First-principles data

ZrInSb2 [Amm2], Ti substituting for Zr, 1 in 6 / HSE06 / DOS within ~0.4 eV of EF: 0.284 states/eV per atom
Ga5NAs4 [Imm2], (100) surface, 5.8 Å film / r2SCAN+SOC / E_vac − E_CBM: 4.5 eV
trigonal Sc3MnAl3Si2 [P31m], neutral Sc vacancy, 27-atom cell / HSE06 (remark: not the ground state; doubtful) / total spin moment per cell: 8.176 μ_B
hexagonal SrGa5 [P6/mmm] / PET-OMAD-S (machine-learned potential) / V/N: 20 Å³ per atom
monoclinic Bi2InO4F [C2/m] / PBEsol / theoretical minimum direct band gap: 2.268 eV
monoclinic CsTaP2O8 [C2/m], N at the O position (site 2 of 3), 1 in 24 / PBEsol / theoretical ε(lowest unoccupied) − ε(highest occupied): 0.512 eV
rhombohedral SrPdF6 [R-3m] / PBEsol / min. optical phonon freq. at Γ (imag. as negative): -53.51 1/cm
cubic CaIn5O8 [F-43m], Sn at the In position (4-fold site), 1 in 20 / PET-MAD-S 1.6 (machine-learned potential) / substitutional energy: -0.3 eV
triclinic HfTiTa2Se8 [P-1] / rev-vdW-DF2 / DOS within ~0.4 eV of EF: 0.453 states/eV per atom / ΔE_mix vs. C2/m TiTaSe4 and C2/m HfTaSe4: 2.915 meV atom⁻¹
hexagonal ZrNi3Ge2 [P6_3/mmc] / r2SCAN / DOS within ~0.4 eV of EF: 0.600 states/eV per atom
hexagonal Y3Pt2AuZn3 (10-10) [P-62m], 12.6 Å film / MACE-MPA-0 (machine-learned potential) / surface energy γ: 1.3 J/m2
GaAl3P4 [Pmm2], Sn substituting for Al (site 1 of 2), 1 in 12 / HSE06 (remark: doubtful: it includes the strain energy of another functional's geometry) / substitutional energy: 2.6 eV
tetragonal FeCoPt2 (100) [I4/mmm], 7.5 Å film / BEEF-vdW (remark: doubtful: it includes the strain energy of another functional's geometry) / surface energy γ: 2.1 J/m2
Na3Li2RuO4 [C2] / HSE06 / highest spin magnetic moment among all atomic sites: 2.332 μ_B
orthorhombic NiZnGa [Pmmm], neutral Zn self-interstitial, 36-atom cell, from the pure elements / SevenNet-0 (machine-learned potential) / energy of formation: -0.1 eV
Mg4Pd3 [R-3], neutral H interstitial, 28-atom cell / vdW-DF-cx / DOS within ~0.4 eV of EF: 0.362 states/eV per atom